According to HSE06, N on O's site with added F near the interface of amorphous Al2O3 on amorphous InGaZnO4 (2.5 Å into the amorphous InGaZnO4 from interface 1) (remark: one site in one model; includes a wider rearrangement of the stack; an unsure charge correction; not checked against measurements) has a binding energy Eb referenced to an isolated F atom, positive for a bound state, with the defect charge unchanged at +4 of 3.69 eV.
According to HISS, C on O's site with added F near the interface of amorphous SiO2 on amorphous InGaZnO4 (1.7 Å into the amorphous InGaZnO4 from interface 1) (remark: one site in one model; includes a wider rearrangement of the stack; the passivant doesn't stay bonded at the defect; an unsure charge correction; not checked against measurements) has a binding energy Eb referenced to an isolated F atom, positive for a bound state, with the defect charge unchanged at +3 of 5.43 eV.
At the r2SCAN level, near-interface N_O plus F in an a-HfO2/a-In2O3 stack (0.6 Å into the amorphous In2O3 from interface 1) (remark: one site in one model; includes a wider rearrangement of the stack; not checked against measurements) shows a binding energy Eb referenced to an isolated F atom, positive for a bound state, with the defect charge unchanged at +2 of 3.81 eV.
According to HISS, an N vacancy with added F near the interface of Si3N4 on Si(001) (2.1 Å into the amorphous Si3N4 from interface 1) (remark: one site in one model; includes a wider rearrangement of the stack; not checked against measurements) has a binding energy Eb referenced to an isolated F atom, positive for a bound state, with the defect charge unchanged at -1 of 6.83 eV.